Computed values

crystal & symmetry & system & method & ionization energy [eV] \\
\hline
RhSbSe4 & C2/m & free-standing 2D crystal, 4-layer stack & rVV10 & 5.45 \\